Calculated properties

Be1 Os2 Ta1 [Fm-3m]; GGA-PBE; volumetric mass density: 16.75 g/cm³; E_coh per atom: 7.36 eV atom⁻¹; density of states at the Fermi level: 0.71 per eV per atom
Mo1 N1 O3 W1 [Pc]; r²SCAN; maximum magnetic moment on an individual atom: 1.28 μ_B; Js: 0.00 T; energy by which FM order is favored over the best competing order: -190 meV per magnetic atom
KNa2NiO2 [I4/mmm]; r²SCAN; total magnetic moment per atom: 0.00 Bohr magnetons per atom
Al1 Cr1 O2 [P2/c]; GGA-PBE; atomic volume: 10.5 Å³/atom
Lu2NbO5(OH) [P1]; r²SCAN; calculated band gap: 3.88 eV
Ag1 Na1 S1 [P4/nmm]; HSE06; calculated band gap: 1.30 eV
NaCu3TiSe4 [P-43m]; r²SCAN; volumetric mass density: 4.77 g/cm³; decomposition energy (negative if stable): 0 meV/atom; E_coh per atom: 3.86 eV atom⁻¹
As1 Ca1 Sr1 [I4/mmm]; r2SCANh; calculated smallest direct gap: 0.69 eV; volumetric mass density: 3.74 g/cm³
Br4 Rb1 Tl3 [Pm-3m], without spin polarization; r2SCAN+rVV10; modulus of rigidity: 7 GPa; elastic modulus: 19 GPa
Co1 Ge1 Ir1 Mn1 [F-43m]; r²SCAN; atomic volume: 13.0 Å³/atom
Re1 Sc1 Si1 [P-62m]; r²SCAN; atomic volume: 15.8 Å³/atom
NaMoF4 [P21/c]; r²SCAN; total magnetic moment per atom: 0.00 Bohr magnetons per atom
BeB2 (beryllium diboride) [F-43m]; diffusion Monte Carlo on cohesion (with LDA's fixed nodes, against r2SCAN+rVV10); ΔE_coh (DMC − DFT): -0.43 eV atom⁻¹
NiO(OH) [C2/c]; r2SCAN+U; volumetric mass density: 4.50 g/cm³; decomposition energy (negative if stable): 14 meV/atom; vs lab value: NiO(OH) (β): density 4.6 g/cm³
BaZn2 [Imma]; GGA-PBEsol; formation energy from the elements: -0.18 eV atom⁻¹
ReOCl3 (rhenium oxytrichloride) [P42/mnm]; r2SCAN+rVV10; calculated band gap: 0.45 eV
Cu1 O4 Rh2 [I41/amd], double counting: following, kelvin: 600; PBEsol+DMFT at 600 K; share of the density of states projected onto magnetic ions at the poorer gap edge in dynamical mean-field theory (0 if there is no gap or a wide band sets it): 0.0 %
As1 O6 Re2 [C2/c]; r²SCAN; formation energy from the elements: -1.53 eV atom⁻¹
AgInTe2 (silver indium telluride) [P-4m2]; r2SCAN+rVV10; modulus of rigidity: 13 GPa; elastic modulus: 37 GPa
Ga1 Pt3 [P4/mmm]; r²SCAN; calculated band gap: 0.00 eV
half-Heusler LiCaP; r2SCANh; calculated smallest direct gap: 3.01 eV; volumetric mass density: 1.90 g/cm³
Cl1 F1 Na2 O4 [Ima2]; r²SCAN; total magnetic moment per atom: 0.00 Bohr magnetons per atom
Ni1 Sb4 Tb2 [P-4m2]; r²SCAN; formation energy from the elements: -0.85 eV atom⁻¹
Ca3SbCl3 [Pm-3m]; GW (G0W0@HSE06); calculated band gap: 3.99 eV
B4 Gd1 Ru1 [Cmmm]; r²SCAN; formation energy from the elements: -0.64 eV atom⁻¹
LiMnO2 [Pmmn]; r2SCAN+U fit to orders; spin-wave bandwidth (total-energy mapping method): 45 meV; Curie-Weiss temperature from energy mapping: -398 K; spin-wave velocity vsw from exchange constants fitted to different magnetic orders: 21.5 km/s; Néel temperature in the mean-field approximation from a fit to the energies of magnetic configurations: 345 K
Re2 Ta1 [P63/mmc]; r²SCAN; total magnetic moment per atom: 0.00 Bohr magnetons per atom
(C2H4O)(Br2) [P-1]; r2SCAN+D4; total magnetic moment per atom: 0.00 Bohr magnetons per atom
K1 Mn2 N1 S1 [I4mm]; r2SCAN+rVV10; volumetric mass density: 3.63 g/cm³; decomposition energy (negative if stable): 190 meV/atom; E_coh per atom: 3.95 eV atom⁻¹
N1 O4 Pm1 [Pmmn]; rev-vdW-DF2; atomic volume: 12.1 Å³/atom
Br1 Cs2 F3 Pd1 [Amm2]; HSE06; calculated smallest direct gap: 3.33 eV
GaTaO4 (gallium tantalate) [P21]; r²SCAN; r2SCAN electronic dielectric constant: 5.02